InN (P42/mnm) was studied in DFT-HSE06, where its calculated band gap equals 0.82 eV. Experimentally, InN (wurtzite, P63mc) has a band gap of 0.7 eV (298 K, approximate).
tetragonal Al4 Hf1 Ru5 (P4/mmm) (P = 5 GPa) was studied in DFT-PBEsol, where its calculated band gap equals 0.00 eV.
Within DFT-HSE06, orthorhombic Al3 Ni1 Pt1 Rh1 (Cmmm) is found to have a calculated band gap of 0.00 eV.
Within HISS, ScAgSnS4 (Imma) is found to have a calculated band gap of 1.45 eV.
orthorhombic Al1 Au1 O2 (Pna2₁) (lattice fixed to that of AgAlO₂) was studied in M08-SO, where its calculated band gap equals 5.01 eV.
Within DFT-HSE06, CdPt5Pd2 (I4/mmm) (+1.8% shear strain between [001] and [100]) is found to have a calculated band gap of 0.00 eV.
V2Pt2S6TeSe (Cm) (on the lattice of Nb2Pt2S6TeSe) was studied in PBEsol+DMFT, where its calculated band gap equals 0.00 eV.
Within HSE12s, Nb3Pd4Si4 (Immm) is found to have a calculated band gap of 0.00 eV.
Within DFT-HSE06, tetragonal Ba1 Ni1 Pb3 (I4mm) (lattice fixed to that of BaPdPb₃) is found to have a calculated band gap of 0.00 eV.
Within DFT-r2SCAN, rhombohedral In1 Lu1 Se2 (R3m) (lattice fixed to that of ScInSe₂) is found to have a calculated band gap of 0.37 eV.
Within DFT-PBEsol, cubic Ag1 Cu1 Ga1 Y1 (F4̄3m) is found to have a calculated band gap of 0.00 eV.
tetragonal Al4 As4 In1 Sb1 (I4̄m2) ((001) biaxial strain, ε = +0.8%) was studied in DFT-PBEsol, where its calculated band gap equals 0.83 eV.
trigonal O2 Te1 Yb2 (P3̄m1) (P = 3 GPa) was studied in DFT-HSE06 (remark: doubtful: two programs disagree under PBEsol; 4f levels left out), where its calculated band gap equals 1.02 eV.
Within r²SCAN+SOC, tetragonal Co1 Ru1 Sc4 (I422) is found to have a calculated band gap of 0.00 eV.
orthorhombic Al1 O4 W1 (Cmmm) was studied in N12, where its calculated band gap equals 0.00 eV.
cinnabar (HgS) (P3221) was studied in GW (G₀W₀@r²SCAN), where its calculated band gap equals 2.78 eV. In experiments on it, the band gap is 2.0 eV (hexagonal, 300 K).
triclinic Cs2 H2 S1 Se1 (P1̄) (P1̄ ordering, 0% unlike pairs) was studied in DD-RSH-CAM (remark: doubtful: the cells may differ in a second way, such as a distortion that only some of them made, so their differences needn't come from the stated change), where its calculated band gap equals 5.42 eV.
Within AM05, monoclinic C4 Ti2 V1 Zr1 (C2/m) is found to have a calculated band gap of 0.00 eV.
Within TASK, tetragonal Fe1 Ge2 Mn4 N2 V1 (I422) (remark: doubtful) is found to have a calculated band gap of 0.00 eV.
rhombohedral Ca1 O4 W1 (R3̄m) was studied in PBEsol+SOC, where its calculated band gap equals 1.74 eV.
cubic Ga2 Ho1 (Fd3̄m) (lattice fixed to that of HoAl₂) was studied in DFT-PBEsol, where its calculated band gap equals 0.00 eV.
Ta3TiW2Pt2 (I4mm) was studied in DFT-HSE06, where its calculated band gap equals 0.00 eV.
cubic ordered Ta₀.₆₂₅Nb₀.₃₇₅ (Im3̄m) was studied in rev-vdW-DF2, where its calculated band gap equals 0.00 eV.
Within DFT-HSE06, brookite (TiO₂) (+1.5% strain along [100], no Poisson relaxation) is found to have a calculated band gap of 3.76 eV. Experiment gives unstrained TiO2 (brookite, Pbca) a band gap of 3.1 eV.